* two-layer WSSe stack with atomic planes Se, W, S, S, W, Se from bottom to top, under interlayer sliding from AbA BcB into AbA CaC stacking, at +4% biaxial strain, sites lettered from the bottom, anions in capitals: optB86b-vdW (remark: the same calculation in r2SCAN+rVV10 missed its lab check; sensitive to the choice of valence shells) width of a shear domain wall (Frenkel-Kontorova model) 3.59 nm
* a parallel bilayer of boron phosphide sliding from Ab Bc to Ab Ca stacking, sites lettered from the bottom, anions in capitals: optB86b-vdW (remark: the same calculation in r2SCAN+rVV10 missed its lab check) width of a shear domain wall (Frenkel-Kontorova model) 4.88 nm
* antiparallel bilayer of CdI2-type PbBr2 sliding from AbC AcB to AbC BaC stacking, sites lettered from the bottom, anions in capitals: rev-vdW-DF2 (remark: the same calculation in r2SCAN+rVV10 missed its lab check; sensitive to the choice of valence shells) width of a shear domain wall (Frenkel-Kontorova model) 2.17 nm
* a parallel bilayer of GaS sliding from AbbA BccB to AbbA CaaC stacking, at -2% biaxial strain, sites lettered from the bottom, anions in capitals: LDA (remark: the same calculation in r2SCAN+rVV10 missed its lab check) width of a shear domain wall (Frenkel-Kontorova model) 4.67 nm